Ti2GaC MAX phase (P63/mmc), (11-20) surface, 4.6 Å film
functional: DFT-PBEsol
work function: 3.71 eV

Ru5Pt3Al8 (No. 221)
functional: DFT-r2SCAN
density: 10.08 g/cm³
mean distance to the nearest neighbour: 2.563 Å
lattice constant a: 5.992 Å
mean distance from Ru to its 8 nearest neighbours: 2.582 Å
mean distance from Pt to its 8 nearest neighbours: 2.617 Å

In5Al3Sb8 (No. 6), V_Sb (q = 0) (site 5 of 8), 32-atom cell, from the pure elements
functional: DFT-HSE06
remark: doubtful: it includes the strain energy of another functional's geometry
defect formation energy: 2.77 eV

Mg2NbIr (No. 216)
functional: r2SCAN+rVV10
mean electron mass: 0.24 electron masses

Ta5VCN5 (P3m1), W substituting for V, 1 in 4
functional: TM
density of states within about 0.4 eV of the Fermi level: 0.238 states/eV per atom

AgIn5S4Se4 (No. 111), S_Se (q = 0), 28-atom cell
functional: HLE16
calculated widest gap near the Fermi level: 1.118 eV
calculated gap between filled and empty levels: 1.118 eV

Ca2Pd3Sb(10-10) surface (No. 194), 4.8 Å film
functional: TASK
density of states within about 0.2 eV of the Fermi level: 0.565 states/eV per atom

BaYZn2Ge2 (No. 194), Cu_Zn, 1 in 12
functional: DFT-r2SCAN
lattice constant a: 4.262 Å
lattice constant c: 17.93 Å
mean distance from the doped site to its 3 nearest neighbours: 2.437 Å
change in volume per atom: -0.498 %

BaCuMnSe3(110) surface (No. 63), 7.6 Å film
functional: DFT-HSE06
net moment: 0.67 μB per atom

WMoGe4 (Cmmm), (010) surface, 12.3 Å film
functional: DFT (LDA)
density of states within about 0.2 eV of the Fermi level: 0.676 states/eV per atom

MgHgSi2P4 (No. 82)
functional: DFT-HSE06
calculated widest gap near the Fermi level: 2.205 eV
calculated gap between filled and empty levels: 2.205 eV

L12 Pt3In (Pm-3m), Bi substituting for In, 1 in 8
functional: DFT-PBEsol
substitution energy: 1.03 eV